formula	symmetry	theory	remark	enthalpy of mixing ΔH$_{mix}$ from the R3m end members Bi$_2$Sb$_2$S$_3$Te$_3$ and Bi$_2$Sb$_2$S$_3$Se$_3$ [meV atom⁻¹]
Bi$_4$Sb$_4$S$_6$Te$_5$Se	#6	r2SCAN+rVV10	doubtful: it includes the strain energy of another functional's geometry	-4.085